{"formula": "defect complex V_O + 2 H near the heterointerface of an amorphous Al2O3 film on amorphous InGa3Zn2O8", "case": "0.8 Å into the amorphous InGa3Zn2O8 from interface 2", "xc": "HISS", "remark": "one site in one model; a lower structure may be missing; an unsure charge correction; not checked against measurements", "energy required to remove 2 H as free atoms, with the charge staying at +2 [eV]": 4.94, "E_bind(2 H) referenced to free atoms, positive for binding, at E_F = E_C of a-InGa3Zn2O8 [eV]": 4.94}
{"formula": "an O vacancy with added 2 H near the interface of amorphous SiO2 on amorphous InGaZnO4", "case": "0.7 Å into the amorphous InGaZnO4 from interface 2", "xc": "HSE", "remark": "one site in one model; a lower structure may be missing; not checked against measurements", "energy required to remove 2 H as free atoms, with the charge staying at +2 [eV]": 5.18}
{"formula": "vacant Zn site holding 2 added H near the interface between amorphous HfO2 and the amorphous InGaZn4O7 beneath it", "case": "2.2 Å into the amorphous InGaZn4O7 from interface 1", "xc": "HSE", "remark": "one site in one model; the defect moves or rebonds away from this site; includes a wider rearrangement of the stack; the passivant doesn't stay bonded at the defect; not checked against measurements", "energy required to remove 2 H as free atoms, with the charge staying at +2 [eV]": 8.95, "energy required to remove 2 H as free atoms, with E_F at the VBM of amorphous InGaZn4O7 [eV]": 11.02, "binding energy of 2 H relative to free atoms (positive = bound), with the Fermi level at midgap of amorphous InGaZn4O7 [eV]": 9.26}
{"formula": "defect complex V_O + 2 H near the heterointerface of an amorphous HfO2 film on amorphous InGa3Zn2O8", "case": "1.4 Å into the amorphous InGa3Zn2O8 from interface 1", "xc": "HISS", "remark": "one site in one model; includes a wider rearrangement of the stack; the passivant doesn't stay bonded at the defect; not checked against measurements", "energy required to remove 2 H as free atoms, with the charge staying at 0 [eV]": 4.13, "E_bind(2 H) referenced to free atoms, positive for binding, at E_F = E_C of a-InGa3Zn2O8 [eV]": 5.85}
{"formula": "an O vacancy with added 2 H near the interface of amorphous Al2O3 on amorphous InGaZnO4", "case": "2.0 Å into the amorphous Al2O3 from interface 1", "xc": "HSE", "remark": "one site in one model; a lower structure may be missing; not checked against measurements", "energy required to remove 2 H as free atoms, with the charge staying at +2 [eV]": 4.89}
{"formula": "an O vacancy with added 2 H near the interface of amorphous HfO2 on amorphous In2O3", "case": "0.0 Å into the amorphous HfO2 from interface 1", "xc": "HSE", "remark": "one site in one model; a lower structure may be missing; the passivant doesn't stay bonded at the defect; a nearby site is lower; a lower state of another sort isn't counted; its depth differs with its charge; not checked against measurements", "energy required to remove 2 H as free atoms, with E_F at the VBM of amorphous In2O3 [eV]": 10.30, "binding energy of 2 H relative to free atoms (positive = bound), with the Fermi level at midgap of amorphous In2O3 [eV]": 8.26, "E_bind(2 H) referenced to free atoms, positive for binding, at E_F = E_C of a-In2O3 [eV]": 6.22}
{"formula": "a Zn vacancy with added 2 H near the interface of amorphous Al2O3 on amorphous InGaZn4O7", "case": "2.4 Å into the amorphous InGaZn4O7 from interface 1", "xc": "r²SCAN", "remark": "one site in one model; includes a wider rearrangement of the stack; not checked against measurements", "energy required to remove 2 H as free atoms, with the charge staying at 0 [eV]": 10.50, "energy required to remove 2 H as free atoms, with E_F at the VBM of amorphous InGaZn4O7 [eV]": 10.00, "binding energy of 2 H relative to free atoms (positive = bound), with the Fermi level at midgap of amorphous InGaZn4O7 [eV]": 8.68, "E_bind(2 H) referenced to free atoms, positive for binding, at E_F = E_C of a-InGaZn4O7 [eV]": 7.36}
{"formula": "defect complex V_O + 2 H near the heterointerface of an amorphous HfO2 film on amorphous SiO2", "case": "0.3 Å into the amorphous HfO2 from interface 1", "xc": "HISS", "remark": "one site in one model; a lower structure may be missing; not checked against measurements", "energy required to remove 2 H as free atoms, with the charge staying at +2 [eV]": 4.60, "binding energy of 2 H relative to free atoms (positive = bound), with the Fermi level at midgap of amorphous HfO2 [eV]": 4.60}
{"formula": "defect complex V_In + 2 H near the heterointerface of an amorphous Al2O3 film on amorphous In3GaZn2O8", "case": "2.3 Å into the amorphous In3GaZn2O8 from interface 1", "xc": "HISS", "remark": "one site in one model; not checked against measurements", "energy required to remove 2 H as free atoms, with the charge staying at 0 [eV]": 8.34}
{"formula": "defect complex V_O + 2 H near the heterointerface of an amorphous HfO2 film on amorphous In3GaZn2O8", "case": "0.0 Å into the amorphous HfO2 from interface 2", "xc": "HSE", "remark": "one site in one model; includes a wider rearrangement of the stack; not checked against measurements", "energy required to remove 2 H as free atoms, with the charge staying at 0 [eV]": 4.37}